Calculated properties

aqueous-phase hydrolysis of the Ge-O linkage by water in the Ge(OH)3-OGe(OH)3 cluster representing GeO2, with 1 more explicit water, in pure H2O, adduct-forming associative path by LC-ωPBE-D3(BJ)/SMD//B3LYP-D4 (remark: this method missed its lab check) → G(reactant complex) − G(separated reactants) at 25 °C 13.8 kJ mol⁻¹, relative Gibbs energy of the intermediate adduct (25 °C, separated reactants taken as zero) 36.1 kJ mol⁻¹, G(TS2) − ΣG(isolated reactants) for Ge–O bond breaking with 2 H transfers at 25 °C 73.5 kJ mol⁻¹, Gibbs free energy of the product complex relative to the separated reactants at 25 °C 19.3 kJ mol⁻¹
aqueous cleavage of the Ti-N bond of Ti(NH2)3-NHTi(NH2)3 (a cluster model of a nitrogen-rich nitride of Ti) by acid hydrolysis with H3O⁺, extra explicit H2O: 3, etchant: 1 mol/L, reaction type: hydrolysis by r2SCAN-D4/SMD//B3LYP-D4 (remark: this method missed its lab check; includes the metal's uptake of water; the metal may hold too few waters; forms with a further bridge, which can be much lower, were left out) → G(reactant complex) − G(separated reactants) at 25 °C -500.1 kJ mol⁻¹, ΔG_TS relative to the free reactants for Ti–N bond scission at 25 °C -462.4 kJ mol⁻¹, Gibbs free energy of the product complex relative to the separated reactants at 25 °C -508.0 kJ mol⁻¹
reaction of Si(NHSiH3)2(NH2)-NHSiH3 (Si3N4 cluster model) with two HF in water to break the Si–N bond, 3 additional explicit water molecules, 1 M preassociated etchant, associative pathway by ωB97M-V/SMD//B3LYP-D4 (remark: this method missed its lab check) → G(reactant complex) − G(separated reactants) at 25 °C -16.5 kJ mol⁻¹, first transition-state free energy with respect to infinitely separated reactants (silicon–fluorine bond formation and hydrogen transfer, 25 °C) 16.3 kJ mol⁻¹, free-energy difference at 25 °C (first intermediate, an adduct, minus separated reactants) -43.5 kJ mol⁻¹, ΔG(separated reactants → TS2) at 25 °C with 2 H transfers in TS2 -28.4 kJ mol⁻¹, Gibbs free energy of the second intermediate (adduct) relative to the separated reactants at 25 °C -47.7 kJ mol⁻¹, ΔG(separated reactants → Si-N cleavage TS3) at 25 °C -13.4 kJ mol⁻¹
breaking of the Al-O bond in a cluster model of Al2O3, AlCl2(H2O)-OAl(OH)2(H2O), by aqueous H2O2 along a pathway that preserves the latter's O-O bond, 3 additional explicit waters, etchant concentration 1 mol/L, via initial coordination of the entering group to the metal by ωB97M-V/SMD//B3LYP-D4 (remark: this method missed its lab check; includes the metal's uptake of water; the metal may hold too few waters; forms with a further bridge, which can be much lower, were left out) → G(reactant complex) − G(separated reactants) at 25 °C -30.7 kJ mol⁻¹, first transition-state free energy with respect to infinitely separated reactants (aluminum–oxygen bond formation and hydrogen transfer, 25 °C) 8.8 kJ mol⁻¹, ΔG of the intermediate vs. separated reactants (bond intact, new ligand other than H2O on the metal, 25 °C) -25.1 kJ mol⁻¹, ΔG‡(TS2) with respect to the separated reactants for Al–O bond scission at 25 °C 22.3 kJ mol⁻¹, Gibbs free energy of the product complex relative to the separated reactants at 25 °C -2.3 kJ mol⁻¹
the aqueous cleavage of the W-O bond of WO2(OH)-OWO2OH (a cluster model of WO3) by acid hydrolysis with H3O⁺, 3 further explicit waters, etchant at 1 mol/L, hydrolysis by r2SCAN-D4/SMD//B3LYP-D4 (remark: this method missed its lab check; includes the metal's uptake of water; the metal may hold too few waters; forms with a further bridge, which can be much lower, were left out) → G(reactant complex) − G(separated reactants) at 25 °C -19.7 kJ mol⁻¹, ΔG_TS relative to the free reactants for W–O bond scission at 25 °C 25.8 kJ mol⁻¹, Gibbs free energy of the product complex relative to the separated reactants at 25 °C 14.1 kJ mol⁻¹
solution-phase Si-Si bond oxidation of SiH2(SiH3)-SiH3 (Si cluster model, oxidizer: H2O2, solvent: water), multistep oxidation in 1 M etchant with 6 extra explicit solvent waters by LC-ωPBE-D3(BJ)/SMD//B3LYP-D4 (remark: this method missed its lab check) → G(reactant complex) − G(separated reactants) at 25 °C 28.0 kJ mol⁻¹, first transition-state free energy referenced to the reactants at infinite separation (silicon–oxygen bond formation, 25 °C) 94.9 kJ mol⁻¹, Gibbs free energy of the intermediate (bond intact) relative to the separated reactants at 25 °C 93.8 kJ mol⁻¹, ΔG‡ of TS2 for Si–O formation with Si–Si cleavage, O–O cleavage and H transfer at 25 °C, measured from the separated reactants 144.3 kJ mol⁻¹, Gibbs free energy of the product complex relative to the separated reactants at 25 °C -453.0 kJ mol⁻¹
wet-chemical Si-H bond oxidation by aqueous H2O2 in a SiH(SiH3)2-H cluster representing silicon, multistep oxidation in 1 M etchant with 4 extra explicit solvent waters by PBE0-D3(BJ)/SMD//B3LYP-D4 (remark: this method missed its lab check) → G(reactant complex) − G(separated reactants) at 25 °C 26.2 kJ mol⁻¹, relative Gibbs energy of the intermediate adduct (25 °C, separated reactants taken as zero) 104.6 kJ mol⁻¹, relative Gibbs energy of TS2 at 25 °C (forming H–O, breaking Si–H and O–O, separated reactants = 0) 129.6 kJ mol⁻¹, Gibbs free energy of the product complex relative to the separated reactants at 25 °C -383.2 kJ mol⁻¹
the aqueous cleavage of the Si-O bond of Si(OH)2F-OSiH3 (a cluster model of SiO2) by HF, 4 further explicit waters, etchant at 1 mol/L, associative path by r2SCAN-D4/SMD//B3LYP-D4 (remark: this method missed its lab check) → G(reactant complex) − G(separated reactants) at 25 °C 13.3 kJ mol⁻¹, first transition-state free energy referenced to the reactants at infinite separation (silicon–fluorine bond formation, 25 °C) 31.8 kJ mol⁻¹, free-energy difference at 25 °C (first intermediate, an adduct, minus separated reactants) 7.2 kJ mol⁻¹, G(TS2) − G(separated reactants) for H transfer at 25 °C 29.9 kJ mol⁻¹, Gibbs free energy of the second intermediate (adduct) relative to the separated reactants at 25 °C 32.4 kJ mol⁻¹, Gibbs free energy of the product complex relative to the separated reactants at 25 °C 7.9 kJ mol⁻¹
aqueous Si-O scission with HF as the etching species (SiF3-OSi(OH)3 cluster for SiO2), 4 additional explicit water molecules, 1 M etchant, associative mechanism by ωB97M-V/SMD//B3LYP-D4 (remark: this method missed its lab check) → G(reactant complex) − G(separated reactants) at 25 °C 14.8 kJ mol⁻¹, first transition-state free energy with respect to infinitely separated reactants (silicon–fluorine bond formation and hydrogen transfer, 25 °C) 24.6 kJ mol⁻¹, free-energy difference at 25 °C (first intermediate, an adduct, minus separated reactants) -12.9 kJ mol⁻¹, ΔG(separated reactants → transition state 2) for forming the Si–O bond at 25 °C 12.5 kJ mol⁻¹, Gibbs free energy of the second intermediate (adduct) relative to the separated reactants at 25 °C -1.1 kJ mol⁻¹, relative free energy ΔG of the adduct INT3 at 25 °C with the separated reactants as reference -12.2 kJ mol⁻¹
wet-chemical oxidation of the Si-Ge bond in SiGe (Si(GeH3)3-GeH3 cluster) by F⁻-containing aqueous H2O2, extra explicit H2O: 3, etchant: 1 M and preassociated, oxidation: multistep by r2SCAN-D4/SMD//B3LYP-D4 (remark: this method missed its lab check) → G(reactant complex) − G(separated reactants) at 25 °C 23.6 kJ mol⁻¹, relative Gibbs free energy of TS1 (Si-O bond forming and 2 H transfers, 25 °C, separated reactants set to zero) 78.9 kJ mol⁻¹, relative Gibbs energy of the intermediate adduct (25 °C, separated reactants taken as zero) 70.7 kJ mol⁻¹, ΔG‡ of TS2 measured from the separated reactants at 25 °C (Ge–O formation with Si–Ge and O–O scission and H transfer) 73.5 kJ mol⁻¹, Gibbs free energy of the product complex relative to the separated reactants at 25 °C -373.1 kJ mol⁻¹
the aqueous cleavage of the Si-N bond of SiF3-NHSiH3 (a cluster model of silicon nitride) by acid hydrolysis with H3O⁺, 2 further explicit waters, etchant at 1 mol/L, associative path by PBE0-D3(BJ)/SMD//B3LYP-D4 (remark: this method missed its lab check) → G(reactant complex) − G(separated reactants) at 25 °C 31.1 kJ mol⁻¹, first transition-state free energy referenced to the reactants at infinite separation (silicon–oxygen bond formation, 25 °C) 53.1 kJ mol⁻¹, free-energy difference at 25 °C (first intermediate, an adduct, minus separated reactants) 49.6 kJ mol⁻¹, G(TS2) − G(separated reactants) for H transfer at 25 °C 45.6 kJ mol⁻¹, Gibbs free energy of the second intermediate (adduct) relative to the separated reactants at 25 °C 6.9 kJ mol⁻¹, Gibbs free energy of TS3 (Si-O bond formation) relative to the separated reactants at 25 °C 28.2 kJ mol⁻¹
the aqueous cleavage of the Si-Ge bond of SiH(GeH3)2-GeH3 (a cluster model of SiGe) by NH2O⁻, 3 further explicit waters, etchant at 1 mol/L, associative path by r2SCAN-D4/SMD//B3LYP-D4 (remark: this method missed its lab check) → G(reactant complex) − G(separated reactants) at 25 °C 27.3 kJ mol⁻¹, free-energy difference at 25 °C (first intermediate, an adduct, minus separated reactants) 6.8 kJ mol⁻¹, free energy of intermediate 2, with the bond cleaved and a new group on the centre, relative to the isolated reactants at 25 °C 31.3 kJ mol⁻¹, ΔG‡ for H transfer via TS3 measured from the separated reactants at 25 °C 61.3 kJ mol⁻¹, Gibbs free energy of the product complex relative to the separated reactants at 25 °C -35.0 kJ mol⁻¹
Si-Si bond of the silicon cluster model SiH3-SiH3 undergoing oxidation by HO2⁻ in aqueous solution, multistep oxidation in 1 M etchant with 4 extra explicit solvent waters by DLPNO-CCSD(T)/CBS//B3LYP-D4 plus ωB97M-V/SMD solvation (remark: this method missed its lab check) → G(reactant complex) − G(separated reactants) at 25 °C 19.8 kJ mol⁻¹, first transition-state free energy referenced to the reactants at infinite separation (silicon–oxygen bond formation, 25 °C) 33.6 kJ mol⁻¹, relative Gibbs energy of the intermediate adduct (25 °C, separated reactants taken as zero) 26.3 kJ mol⁻¹, ΔG‡ of TS2 for Si–O formation with Si–Si cleavage, O–O cleavage and H transfer at 25 °C, measured from the separated reactants 49.0 kJ mol⁻¹, Gibbs free energy of the product complex relative to the separated reactants at 25 °C -512.7 kJ mol⁻¹
the aqueous cleavage of the Si-O bond of Si(OSiH3)(OH)2-OSiH3 (a cluster model of SiO2) by acid hydrolysis with H3O⁺, no further explicit waters, etchant at 1 mol/L, associative path by PBE0-D3(BJ)/SMD//B3LYP-D4 (remark: this method missed its lab check; with so few waters the separated reactants lie too high, so the etchant seems too reactive) → G(reactant complex) − G(separated reactants) at 25 °C -7.3 kJ mol⁻¹, first transition-state free energy referenced to the reactants at infinite separation (silicon–oxygen bond formation, 25 °C) 77.6 kJ mol⁻¹, relative Gibbs energy of the intermediate adduct (25 °C, separated reactants taken as zero) 53.6 kJ mol⁻¹, ΔG‡(TS2) with respect to the separated reactants for Si–O bond scission at 25 °C 66.8 kJ mol⁻¹, Gibbs free energy of the product complex relative to the separated reactants at 25 °C 30.9 kJ mol⁻¹
Ge-Ge bond oxidation by aqueous Br2 in wet etching of germanium (modeled as a GeH2(GeH3)-GeH3 cluster), 3 additional explicit water molecules, 1 M etchant, single-step oxidation by LC-ωPBE-D3(BJ)/SMD//B3LYP-D4 (remark: this method missed its lab check) → G(reactant complex) − G(separated reactants) at 25 °C 54.4 kJ mol⁻¹, activation Gibbs energy ΔG‡ with respect to separated reactants, 2 Ge–Br bonds forming as Ge–Ge and Br–Br bonds break, 25 °C 118.2 kJ mol⁻¹, Gibbs free energy of the product complex relative to the separated reactants at 25 °C -199.5 kJ mol⁻¹
the aqueous cleavage of the Al-P bond of Al(OH)2(H2O)-PH2 (a cluster model of AlP) by OH⁻, 3 further explicit waters, etchant at 1 mol/L, hydrolysis by ωB97M-V/SMD//B3LYP-D4 (remark: this method missed its lab check; includes the metal's uptake of water; the metal may hold too few waters) → G(reactant complex) − G(separated reactants) at 25 °C -66.1 kJ mol⁻¹, Gibbs energy of the first transition state relative to the separated reactants, Al-P breaks, 25 °C -35.4 kJ mol⁻¹, Gibbs energy of the intermediate relative to the separated reactants, with the bond broken and no new group other than water on the metal, 25 °C -57.1 kJ mol⁻¹, Gibbs free energy of the product complex relative to the separated reactants at 25 °C -141.6 kJ mol⁻¹
aqueous-phase rupture of the Hf–N linkage in HfF3-NHHf(OH)3, a molecular model of surface-oxidised hafnium nitride, by H2O2 whose O–O bond stays unbroken, 3 additional explicit waters, etchant concentration 1 mol/L, via initial coordination of the entering group to the metal by PBE0-D3(BJ)/SMD//B3LYP-D4 (remark: this method missed its lab check; includes the metal's uptake of water; the metal may hold too few waters; forms with a further bridge, which can be much lower, were left out) → G(reactant complex) − G(separated reactants) at 25 °C -160.6 kJ mol⁻¹, first transition-state free energy referenced to the reactants at infinite separation (hafnium–oxygen bond formation, 25 °C) -133.6 kJ mol⁻¹, free-energy difference at 25 °C (first intermediate, with the bond intact and a non-water entering group attached to the metal, minus separated reactants) -164.5 kJ mol⁻¹, G(TS2) − G(separated reactants) for H transfer at 25 °C -162.6 kJ mol⁻¹, G(INT2) − G(separated reactants) at 25 °C (bond intact, new non-aqua ligand on the metal) -179.6 kJ mol⁻¹, ΔG(separated reactants → Hf-N cleavage TS3) at 25 °C -116.7 kJ mol⁻¹
NH3-aided aqueous reaction of water with the SiGe model cluster GeH(OH)2-SiH3 that breaks the Ge–Si bond, 3 additional explicit water molecules, 1 M etchant, associative mechanism by ωB97M-V/C-PCM//B3LYP-D4 (remark: this method missed its lab check) → G(reactant complex) − G(separated reactants) at 25 °C 15.1 kJ mol⁻¹, free-energy difference at 25 °C (first intermediate, an adduct, minus separated reactants) 49.8 kJ mol⁻¹, ΔG‡(TS2) with respect to the separated reactants for Ge–Si bond scission at 25 °C 116.2 kJ mol⁻¹, free energy of intermediate 2, with the bond cleaved and a new group on the centre, relative to the isolated reactants at 25 °C 106.7 kJ mol⁻¹, ΔG‡ for H transfer via TS3 measured from the separated reactants at 25 °C 119.1 kJ mol⁻¹, Gibbs free energy of the product complex relative to the separated reactants at 25 °C -8.1 kJ mol⁻¹
aqueous-phase hydrolysis of the Si-O linkage by water in the SiF3-OSiH3 cluster representing SiO2, no additional explicit H2O molecules, 1 mol/L etchant, associative route by DLPNO-CCSD(T)/CBS//B3LYP-D4 plus ωB97M-V/SMD solvation (remark: this method missed its lab check) → G(reactant complex) − G(separated reactants) at 25 °C 14.6 kJ mol⁻¹, first transition-state free energy referenced to the reactants at infinite separation (silicon–oxygen bond formation, 25 °C) 29.1 kJ mol⁻¹, free-energy difference at 25 °C (first intermediate, an adduct, minus separated reactants) 26.1 kJ mol⁻¹, G(TS2) − G(separated reactants) for H transfer at 25 °C 124.2 kJ mol⁻¹, Gibbs free energy of the second intermediate (adduct) relative to the separated reactants at 25 °C 45.6 kJ mol⁻¹, ΔG(separated reactants → Si-O cleavage TS3) at 25 °C 45.8 kJ mol⁻¹
breaking of the Ge-O bond in a cluster model of GeO2, Ge(OH)3-OGe(OH)3, on reaction with F⁻ in the aqueous phase, no additional explicit H2O molecules, 1 mol/L etchant, associative route by ωB97M-V/C-PCM//B3LYP-D4 (remark: this method missed its lab check; with so few waters the separated reactants lie too high, so the etchant seems too reactive) → G(reactant complex) − G(separated reactants) at 25 °C -63.6 kJ mol⁻¹, first transition-state free energy referenced to the reactants at infinite separation (germanium–fluorine bond formation, 25 °C) -61.3 kJ mol⁻¹, relative Gibbs energy of the intermediate adduct (25 °C, separated reactants taken as zero) -86.0 kJ mol⁻¹, Gibbs free energy of the product complex relative to the separated reactants at 25 °C -24.1 kJ mol⁻¹
aqueous cleavage of the Si-N bond of the silicon oxynitride cluster model Si(OSiH3)2(NH2)-NHSiH3 by OH⁻ with N(CH3)4⁺, 3 additional explicit water molecules, 1 M preassociated etchant, associative pathway by r2SCAN-D4/SMD//B3LYP-D4 (remark: this method missed its lab check) → G(reactant complex) − G(separated reactants) at 25 °C 28.0 kJ mol⁻¹, first transition-state free energy referenced to the reactants at infinite separation (silicon–oxygen bond formation, 25 °C) 44.4 kJ mol⁻¹, relative Gibbs energy of the intermediate adduct (25 °C, separated reactants taken as zero) 2.2 kJ mol⁻¹, G(TS2) − ΣG(isolated reactants) for Si–N bond breaking with 2 H transfers at 25 °C 24.6 kJ mol⁻¹, Gibbs free energy of the product complex relative to the separated reactants at 25 °C -42.0 kJ mol⁻¹
HF2⁻ attack on a SiH2(GeH3)-OH cluster representing SiGe with Si–O bond rupture in aqueous medium, 3 additional explicit water molecules, 1 M etchant, associative mechanism by ωB97M-V/SMD//B3LYP-D4 (remark: this method missed its lab check) → G(reactant complex) − G(separated reactants) at 25 °C 20.9 kJ mol⁻¹, free-energy difference at 25 °C (first intermediate, an adduct, minus separated reactants) 30.4 kJ mol⁻¹, ΔG(separated reactants → TS2) at 25 °C with 2 H transfers in TS2 40.8 kJ mol⁻¹, Gibbs free energy of the second intermediate (adduct) relative to the separated reactants at 25 °C 15.2 kJ mol⁻¹, Gibbs free energy of the product complex relative to the separated reactants at 25 °C -9.0 kJ mol⁻¹
aqueous cleavage of the In-O bond of [In(OH)3-OSi(OH)3]⁻ (a cluster model of a silicate of In) by H2O2 (keeping its O-O bond), 3 additional explicit waters, etchant concentration 1 mol/L, via initial coordination of the entering group to the metal by r2SCAN-D4/SMD//B3LYP-D4 (remark: this method missed its lab check; includes the metal's uptake of water; the metal may hold too few waters; forms with a further bridge, which can be much lower, were left out) → G(reactant complex) − G(separated reactants) at 25 °C -27.1 kJ mol⁻¹, first transition-state free energy referenced to the reactants at infinite separation (indium–oxygen bond formation, 25 °C) -15.5 kJ mol⁻¹, free-energy difference at 25 °C (first intermediate, with the bond intact and a non-water entering group attached to the metal, minus separated reactants) -23.1 kJ mol⁻¹, ΔG(separated reactants → TS2) at 25 °C with 2 H transfers in TS2 -12.8 kJ mol⁻¹, G(INT2) − G(separated reactants) at 25 °C (bond intact, new non-aqua ligand on the metal) -7.6 kJ mol⁻¹
the aqueous cleavage of the Si-O bond of Si(OH)F2-OH by HF with HCl, 3 further explicit waters, etchant at 1 mol/L, its parts already together, associative path by ωB97M-V/C-PCM//B3LYP-D4 (remark: this method missed its lab check) → G(reactant complex) − G(separated reactants) at 25 °C 20.8 kJ mol⁻¹, first transition-state free energy with respect to infinitely separated reactants (silicon–fluorine bond formation and hydrogen transfer, 25 °C) 46.0 kJ mol⁻¹, free-energy difference at 25 °C (first intermediate, an adduct, minus separated reactants) 26.0 kJ mol⁻¹, G(TS2) − G(separated reactants) for H transfer at 25 °C 35.8 kJ mol⁻¹, Gibbs free energy of the second intermediate (adduct) relative to the separated reactants at 25 °C 5.4 kJ mol⁻¹, ΔG(separated reactants → Si-O cleavage TS3) at 25 °C 25.5 kJ mol⁻¹